{"compound": "monoclinic zirconium oxide", "space_group": "#14", "system": "Cl_O–N_O complex, charge +3, spin 1/2, on the O site with 3 Zr at a mean 2.09 Å and the O site with 3 Zr at a mean 2.09 Å, about C1 symmetry, nucleus: O with 3 Zr at 2.07 to 2.14 Å, 2.7 Å from the atom with the most spin", "method": "hybrid DFT (HSE06)", "local p-channel spin population (PAW-sphere projection) [electrons]": 0.024}
{"compound": "silicon-rich a-SiN:H ([H] = 13 at.%, cell composition Si52N56H16)", "system": "reaction Si-N + HCl → Si-Cl + H-N of one molecule with one Si-N bond, at one 1.76 Å bond picked for a low transition state, with the attacked Si bonded to 3 N and 1 Si, and the leaving N to 3 Si at angles of 106° and 117° to the bond, in the product", "method": "r2SCAN+rVV10", "remark": "the glass is a bond-switching model; the attacked bond doesn't fully break", "d(Si–N) between the attacked and leaving atoms [angstrom]": 2.01, "Si···Cl separation of the attacked centre and the guest molecule's Cl [angstrom]": 2.26, "distance between the attacking molecule's chlorine and the transferring hydrogen [angstrom]": 2.19, "internuclear distance r from the migrating H to the leaving-group N [angstrom]": 1.03}
{"compound": "monoclinic HfO2", "space_group": "P21/c", "system": "Os on Hf's site, charge +1, spin 3/2, about C1 symmetry, nucleus: Hf with 7 O at 2.03 to 2.33 Å, 3.37 Å from the atom with the most spin", "method": "hybrid DFT (HSE06)", "remark": "hardly checked against measurements for such a metal; the isotropic part lacks core polarization", "¹⁷⁷Hf isotropic hyperfine parameter a_iso [MHz]": 7.64, "¹⁷⁷Hf dipolar HFC A_dip (A∥ = A_iso + 2A_dip) [MHz]": 0.53}
{"compound": "near-interface N vacancy in Al2SiO5/GaN(0001)", "system": "4.1 Å into the GaN from interface 1, the Ga face, (0001), of GaN against Al2SiO5, total charge +2, reaction: H in the N vacancy → the vacancy + H on a nearby anion", "method": "HISS + transition-state theory with a kT/h prefactor", "remark": "one path at one site in one model; not checked against measurements", "log10(k_forward [s⁻¹]), ZPE included, at 125 °C": -19.1, "log10(k_forward [s⁻¹]), ZPE included, at 400 °C": -5.8, "log10 of the reverse-reaction rate per second with zero-point vibrational energy correction, 125 °C": -5.6, "log10 of the reverse-reaction rate per second with zero-point vibrational energy correction, 400 °C": 2.2}
{"compound": "amorphous In-Ga-Zn oxide (In:Ga:Zn = 1:2:1)", "system": "O atom (bonded to 1 In and 2 Ga; 3.43 Å from the defect) at an O vacancy holding one H (charge -1; as H on metal; the missing O was bonded to 1 In and 2 Ga; nearest metals Ga at 1.7 Å, Ga at 2.1 Å, Ga at 2.5 Å, In at 3.2 Å and In at 3.4 Å)", "method": "HSE06 on r2SCAN geometries", "remark": "such values missed their lab check; a learned potential made the glass; metals trap two of the electrons, and in HSE06 such forms are almost never as stable as charge +1; includes a lasting rearrangement of the glass", "oxygen-17 quadrupolar coupling C_Q [MHz]": 5.81}
{"compound": "NH2/NH-terminated β-Si3N4(0001) (6.0 and 6.0 nm⁻², respectively)", "system": "etch step (*N)2(*NH)SiF + HF(g) + NH3(g) → (*N)2SiF2···*NH2 + NH3(g) (HF adding across the Si-N back bond (to *NH), with NH3 as the proton's relay), cell area 1.50 nm²", "method": "transition-state theory on HSE06-D3(BJ)//r2SCAN+rVV10", "remark": "r2SCAN+rVV10 missed its lab check on barriers", "log10 of the first-order rate constant in s⁻¹ for reaction of the adsorbed reactant at 25 °C": -16.1, "log10 of the first-order rate constant in s⁻¹ for reaction of the adsorbed reactant at 250 °C": -4.2, "log10 of the first-order rate constant in s⁻¹ for reaction of the adsorbed reactant at 600 °C": 2.1}
{"compound": "non-crystalline In–Ga–Zn oxide with [In]:[Ga]:[Zn] = 4:1:1", "system": "O atom (neighbours Ga at 1.87 Å (which has 4 O), Ga at 1.98 Å (4 O), Zn at 2.05 Å (3 O), In at 2.18 Å (5 O); 2.54 Å from the defect) at an O vacancy (charge 0; the missing O was bonded to 2 In, 1 Ga and 1 Zn; nearest metals Zn at 1.7 Å, Ga at 1.7 Å, In at 2.4 Å, In at 2.4 Å and Ga at 3.3 Å), broadening of 1 eV, energy axis shifted so the ZnO peak matches experiment", "method": "LAK with a full core hole on r2SCAN geometries", "remark": "not checked against measurements; a learned potential made the glass", "absolute height of the 1st of 3 peaks in the oxygen K-edge absorption spectrum [Mb]": 0.98, "oxygen K-edge photoabsorption cross section at peak 2 of 3 [Mb]": 1.03, "O K-edge XANES peak cross-section (peak 3 of 3) [Mb]": 0.36}
{"compound": "Ge(100)-(2×1), with one SH and one H on each dimer, and every SH on the same side of the row", "system": "band of the Ge-H stretch of GeH bonded to three Ge (4 modes per cell) at the reacting site after the step S-H* + HfCl4 → S-HfCl3* + HCl, 1.3 nm² cell", "method": "r2SCAN+rVV10", "remark": "not checked against measurements; the product may have lower forms", "IR intensity per cell from the dynamic dipole normal to the surface [km/mol]": 24}
{"compound": "co-substituted antipolar Pbca-HfO2 with Y at a cation fraction of 3.12% and H at an anion fraction of 1.56%", "system": "cell and ions relaxed to zero stress, single Hf31YO63H SQS cell", "method": "DFT-PBEsol", "remark": "not checked against measurements", "minimum pseudocubic lattice parameter [angstrom]": 4.999, "intermediate edge length of the pseudocubic cell [angstrom]": 5.056, "largest of the three pseudocubic cell lengths [angstrom]": 5.221}
{"compound": "amorphous Si2N2O network", "system": "reaction Si-N + H2S → Si-SH + H-N of one molecule with one Si-N bond, for one typical Si–N bond of length 1.69 Å, Si bound to 3 N and 1 O, departing N bound to 3 Si, Si–N–Si angles of 121° and 139° to this bond", "method": "rev-vdW-DF2 on r2SCAN+rVV10 geometries", "remark": "barely checked against measurements; a learned potential made the glass; other bonds change too; probably about 0.2 eV too low, to judge by coupled cluster on molecules; the attacked bond doesn't fully break", "ΔE‡ (relative to the separated gas molecule and glass) [eV]": 3.20, "ΔE‡ relative to the molecule's lowest minimum beside the bond [eV]": 0.48}
{"compound": "a shorted capacitor of polar (Pca21) Hf0.5Zr0.5O2 (001) between Mo-ended MoN(0001) electrodes", "system": "8 cation planes thick, ordered alloy, NiAs-type MoN strained to fit the film, abrupt single-domain model, polarization counted from cubic fluorite", "method": "r2SCAN+rVV10", "remark": "the same calculation in HSE06 missed its lab check; the electrode is strained by up to 8.1%", "electron barrier height for polarization directed away from the interface [eV]": 1.28, "φBn at the interface where P points from the film into the electrode [eV]": 2.24, "hole Schottky barrier height with polarization pointing away from the interface [eV]": 3.34, "EF − EV at the interface that the polarisation points towards [eV]": 2.38}
{"compound": "hydroxylated anatase TiO2(001) with 4.7×10¹⁴ cm⁻² terminal OH groups", "system": "reaction O-H* + MgCp2 → O-Mg(C5H5)* + CpH (first ligand exchange), surface supercell of 1.28 nm²", "method": "RPBE//r2SCAN+rVV10", "remark": "r2SCAN+rVV10 missed its lab check on barriers; a structure isn't fully relaxed; charge probably enters the slab's conduction band, so it's sensitive to the k-mesh and method", "ΔE‡ (largest minimum-to-saddle-point energy rise) [eV]": 0.55}
{"compound": "a-InZnO (In:Zn = 5:1)", "system": "In atom (bonded to 6 O; 2.97 Å from the defect) at interstitial H (charge +1; as a hydroxyl; nearest metals Zn at 2.4 Å, In at 2.6 Å, In at 2.7 Å, In at 2.8 Å and Zn at 2.8 Å)", "method": "HSE06 on r2SCAN geometries", "remark": "such values missed their lab check, which had only other elements; a learned potential made the glass; the sign means little, as η is near 1", "¹¹⁵In nuclear quadrupole coupling constant (C_Q) [MHz]": 117}
{"compound": "reaction IrCl(CO)3* → Ir(CO)3* + Cl* on Si-terminated IrSi(011) (axes b < a < c) precovered with 7.6 Si per nm²", "system": "A = 1.57 nm²", "method": "rev-vdW-DF2", "remark": "this method missed its lab check on clean surfaces' barriers; no saddle, as the path falls straight to the products; the top lies below the separated reactants or products", "E_max of the proposed path vs. gas-phase reactant [eV]": -2.97}
{"compound": "gas-phase reaction MoCl3(NMe2)2 → MoCl3(NMe2) + NMe2", "method": "a collision-limit estimate on ωB97M-V//PBE0-D3(BJ)", "remark": "not checked against measurements; unsure, as CCSD(T) disagrees", "maximum possible log10 k∞ at 200 °C, k∞ in s⁻¹": 0.1}
{"compound": "O vacancy near the interface of orthorhombic HfO2(100) on amorphous SiO2", "system": "site in the amorphous SiO2 film, 4.6 Å off interface 2, CN = 2 (Si)", "method": "hybrid DFT (HSE06)", "remark": "one site in one model", "M_tot (spin) for charge state +1 [μB]": 1, "R_min(Si-Si) across the vacancy (charge +1) [angstrom]": 4.32, "largest atomic Hirshfeld spin population, on Si, charge state +1 [μB]": 0.70}
{"compound": "(Zn, O)-codoped rock-salt AlN with 4.17% of the cations replaced by Zn and 4.17% of the anions by O", "system": "cell and ions relaxed to zero stress, single Al46Zn2N46O2 SQS cell", "method": "DFT (r2SCAN)", "remark": "the same calculation in r2SCAN+rVV10 missed its lab check", "ΔE relative to wurtzite [meV per formula unit]": 357.9}
{"compound": "clean Cu(111) surface after addition of 9.1 H/nm²", "system": "recoil ejection of H from the surface, outermost H atom with 3 H-Cu bonds to the surface, 2.72 eV recoil along the outward surface normal, 0.66 nm² cell, 0 K, single trajectory", "method": "r2SCAN molecular dynamics", "upward displacement of the H atom at 2.44 fs [angstrom]": 0.54, "upward displacement of the H atom at 5.41 fs [angstrom]": 1.06, "upward displacement of the H atom at 9.9 fs [angstrom]": 1.58, "upward displacement of the H atom at 15.67 fs [angstrom]": 2.01}
{"compound": "Nb adatom on a free-standing 1T-HfS2 monolayer containing a single top-layer S vacancy", "method": "rev-vdW-DF2 on r2SCAN+rVV10 geometries", "remark": "not checked against measurements", "out-of-plane diffusion barrier across the sheet from the top side, from the landing site [eV]": 1.93, "bottom-to-top penetration barrier (Eb) from the as-landed adsorbed state [eV]": 2.39}
{"compound": "Co(iPr-amd)2 adsorbed on Si-terminated CoSi2(111) precovered with 6.1 Co per nm²", "system": "1.49 nm² cell, iPr-amd: N,N'-diisopropylacetamidinate", "method": "RPBE//rev-vdW-DF2", "remark": "the same calculation in rev-vdW-DF2 missed its lab check on clean surfaces; the program warned about an electronic state; may be bound too weakly, as this method favours another spin; it binds differently on the clean surface", "ΔE_ads relative to the clean surface (positive = weaker adsorption) [eV]": -0.69}
{"compound": "HCO on Rh(100)", "method": "rev-vdW-DF2", "remark": "this method missed its lab check", "formation energy relative to CH4(g), H2O(g) and H2(g) [eV]": 0.76}
{"compound": "4H-carborundum", "space_group": "#186", "system": "Si_C–F_i complex, C_h site, net magnetic moment 0 μB at q = +1 and 1 μB at q = 0, not the lowest-energy form but a metastable one at q = +1", "method": "DD-r2SCAN + one-dimensional multiphonon theory with HSE06 coupling", "remark": "one charge is never the lowest (negative U); the carrier changes its orbital on the way; one vibration describes it poorly; such values missed their lab check badly, and real capture can be far faster", "direct multiphonon hole capture cross-section at 300 K, charge state 0 [cm²]": 1.1e-16}
{"compound": "the gas-phase oxidative addition RhH(CO)3 + SiHCl3 → RhH2(SiCl3)(CO)3", "method": "ωB97X-D3(BJ)", "internuclear distance R(Si-H) of the ruptured bond in the reaction product [angstrom]": 2.40, "Mayer bond order between the formerly bonded Si and H atoms in the product": 0.10, "r(Rh–Si) for the bond formed in the product [angstrom]": 2.31, "Rh-Si Mayer BO (bond formed, product)": 0.88, "r(Rh–H) for the bond formed in the product [angstrom]": 1.58, "Rh-H Mayer BO (bond formed, product)": 0.79}
{"compound": "non-crystalline In–Ga–Zn oxide with [In]:[Ga]:[Zn] = 2:1:3", "system": "O atom (neighbours Ga at 1.91 Å (which has 4 O), Zn at 2.10 Å (4 O), Zn at 2.17 Å (4 O), In at 2.26 Å (5 O); 2.95 Å from the defect) at interstitial H (charge -1; as H on metal; nearest metals Zn at 1.7 Å, Zn at 1.8 Å, Zn at 1.9 Å, Ga at 3.5 Å and In at 3.5 Å)", "method": "HSE06 on r2SCAN geometries", "remark": "such values missed their lab check; a learned potential made the glass; usually not the lowest form at this charge; includes a lasting rearrangement of the glass; the sign means little, as η is near 1", "oxygen-17 quadrupolar coupling C_Q [MHz]": -3.57, "EFG asymmetry parameter η": 0.90}